Calculated properties

monoclinic SrCa5S6 (C2/m, No. 12), free carriers (electrons) / HSE06 + spin-orbit coupling / thermopower S with 1e+18 carriers/cm³ at 900 K -637 μV K⁻¹ / thermopower S with 1e+19 carriers/cm³ at 900 K -440 μV K⁻¹ / thermopower S with 1e+20 carriers/cm³ at 900 K -246 μV K⁻¹ / thermopower S with 1e+21 carriers/cm³ at 900 K -81 μV K⁻¹
BaVO3Cl (Pnma), holes / HSE06 + spin-orbit coupling / thermopower S with 1e+18 carriers/cm³ at 900 K 791 μV K⁻¹ / thermopower S with 1e+19 carriers/cm³ at 900 K 593 μV K⁻¹ / thermopower S with 1e+20 carriers/cm³ at 900 K 394 μV K⁻¹ / thermopower S with 1e+21 carriers/cm³ at 900 K 195 μV K⁻¹
orthorhombic NbSbO4 (Pnna, No. 52), mobile holes (h⁺) / HSE06 + spin-orbit coupling / thermopower S with 1e+18 carriers/cm³ at 900 K 763 μV K⁻¹ / thermopower S with 1e+19 carriers/cm³ at 900 K 565 μV K⁻¹ / thermopower S with 1e+20 carriers/cm³ at 900 K 366 μV K⁻¹ / thermopower S with 1e+21 carriers/cm³ at 900 K 168 μV K⁻¹
TbRuAsO (P4/nmm), electrons / r²SCAN + spin-orbit coupling (remark: The undoped crystal's own electrons and holes change the coefficient by 10 μV/K or more up to 10²¹ per cm³ at 300 K, up to 10²¹ at 600 K and up to 10²¹ at 900 K, and the second set's often at heavier doping and lower temperature too. Those values, of which some even have their sign reversed, hang on the overlap, and on giving electrons and holes the same relaxation time. r2SCAN can close a real gap. In the DFT code and without spin-orbit coupling, HSE06 gives these bands no gap) / thermopower S with 1e+18 carriers/cm³ at 900 K 10 μV K⁻¹ / thermopower S with 1e+19 carriers/cm³ at 900 K 10 μV K⁻¹ / thermopower S with 1e+20 carriers/cm³ at 900 K 10 μV K⁻¹ / thermopower S with 1e+21 carriers/cm³ at 900 K 10 μV K⁻¹
tetragonal HfSnO4 (I41md, No. 109), free carriers (electrons) / HSE06 + spin-orbit coupling / thermopower S with 1e+18 carriers/cm³ at 900 K -502 μV K⁻¹ / thermopower S with 1e+19 carriers/cm³ at 900 K -306 μV K⁻¹ / thermopower S with 1e+20 carriers/cm³ at 900 K -131 μV K⁻¹
Ag2AuPS4 (Fmm2), electrons / r²SCAN + spin-orbit coupling / thermopower S with 1e+18 carriers/cm³ at 900 K -551 μV K⁻¹ / thermopower S with 1e+19 carriers/cm³ at 900 K -358 μV K⁻¹ / thermopower S with 1e+20 carriers/cm³ at 900 K -204 μV K⁻¹ / thermopower S with 1e+21 carriers/cm³ at 900 K -98 μV K⁻¹
monoclinic Bi(SO3)F (P21/m, No. 11), free carriers (electrons) / HSE06 + spin-orbit coupling / thermopower S with 1e+18 carriers/cm³ at 900 K -727 μV K⁻¹ / thermopower S with 1e+19 carriers/cm³ at 900 K -529 μV K⁻¹ / thermopower S with 1e+20 carriers/cm³ at 900 K -333 μV K⁻¹ / thermopower S with 1e+21 carriers/cm³ at 900 K -153 μV K⁻¹
monoclinic Zn3In2F8 (C2/m, No. 12), free carriers (electrons) / HSE06 + spin-orbit coupling / thermopower S with 1e+18 carriers/cm³ at 900 K -732 μV K⁻¹ / thermopower S with 1e+19 carriers/cm³ at 900 K -533 μV K⁻¹ / thermopower S with 1e+20 carriers/cm³ at 900 K -337 μV K⁻¹ / thermopower S with 1e+21 carriers/cm³ at 900 K -151 μV K⁻¹
KNO3 phase IV, free carriers (electrons) / r²SCAN + spin-orbit coupling (remark: The electrons are so heavy that they may hop rather than move in bands, which the calculation assumes) / thermopower S with 1e+18 carriers/cm³ at 900 K -823 μV K⁻¹ / thermopower S with 1e+19 carriers/cm³ at 900 K -625 μV K⁻¹ / thermopower S with 1e+20 carriers/cm³ at 900 K -426 μV K⁻¹ / thermopower S with 1e+21 carriers/cm³ at 900 K -225 μV K⁻¹
monoclinic Ca2InNbO6 (P21/c, No. 14), mobile holes (h⁺) / r²SCAN + spin-orbit coupling / thermopower S with 1e+18 carriers/cm³ at 900 K 890 μV K⁻¹ / thermopower S with 1e+19 carriers/cm³ at 900 K 691 μV K⁻¹ / thermopower S with 1e+20 carriers/cm³ at 900 K 493 μV K⁻¹ / thermopower S with 1e+21 carriers/cm³ at 900 K 296 μV K⁻¹
orthorhombic Sc2TiO5 (Cmcm, No. 63), mobile holes (h⁺) / HSE06 + spin-orbit coupling / thermopower S with 1e+18 carriers/cm³ at 900 K 766 μV K⁻¹ / thermopower S with 1e+19 carriers/cm³ at 900 K 568 μV K⁻¹ / thermopower S with 1e+20 carriers/cm³ at 900 K 371 μV K⁻¹ / thermopower S with 1e+21 carriers/cm³ at 900 K 182 μV K⁻¹
monoclinic Pb2CdUO6 (P21/c, No. 14), free carriers (electrons) / HSE06 + spin-orbit coupling (remark: The electrons are so heavy that they may hop rather than move in bands, which the calculation assumes) / thermopower S with 1e+18 carriers/cm³ at 900 K -818 μV K⁻¹ / thermopower S with 1e+19 carriers/cm³ at 900 K -619 μV K⁻¹ / thermopower S with 1e+20 carriers/cm³ at 900 K -421 μV K⁻¹ / thermopower S with 1e+21 carriers/cm³ at 900 K -218 μV K⁻¹
rhombohedral BiSb3Te6 (R-3m, No. 166), free carriers (electrons) / HSE06 + spin-orbit coupling / thermopower S with 1e+18 carriers/cm³ at 900 K 34 μV K⁻¹ / thermopower S with 1e+19 carriers/cm³ at 900 K -7 μV K⁻¹ / thermopower S with 1e+20 carriers/cm³ at 900 K -110 μV K⁻¹
hexagonal Mg2Ti3O8 (P63mc, No. 186), free carriers (electrons) / r²SCAN + spin-orbit coupling / thermopower S with 1e+18 carriers/cm³ at 900 K -841 μV K⁻¹ / thermopower S with 1e+19 carriers/cm³ at 900 K -643 μV K⁻¹ / thermopower S with 1e+20 carriers/cm³ at 900 K -444 μV K⁻¹ / thermopower S with 1e+21 carriers/cm³ at 900 K -246 μV K⁻¹
K2NaBP2 (C2/m), electrons / HSE06 + spin-orbit coupling / thermopower S with 1e+18 carriers/cm³ at 900 K -746 μV K⁻¹ / thermopower S with 1e+19 carriers/cm³ at 900 K -547 μV K⁻¹ / thermopower S with 1e+20 carriers/cm³ at 900 K -349 μV K⁻¹ / thermopower S with 1e+21 carriers/cm³ at 900 K -156 μV K⁻¹
tetragonal LiSi (I41/a, No. 88), mobile holes (h⁺) / HSE06 + spin-orbit coupling / thermopower S with 1e+18 carriers/cm³ at 900 K -30 μV K⁻¹ / thermopower S with 1e+19 carriers/cm³ at 900 K 38 μV K⁻¹ / thermopower S with 1e+20 carriers/cm³ at 900 K 221 μV K⁻¹ / thermopower S with 1e+21 carriers/cm³ at 900 K 106 μV K⁻¹